First-principles data

interstitial O at an asymmetric Σ75 (3 -4 0)/(2 -11 10) GB in fcc Cu, 52.2° (site ranked 87 of 96 from the most stable by a learned potential, 1.04 solute atoms per nm²) was studied in DFT-PBEsol (remark: not checked against measurements), where its segregation energy from its most stable site in bulk Cu (negative if bound) equals -0.22 eV.